[PBEsol] polar orthorhombic ZrO2: E − E_fluorite = -29.67 meV/atom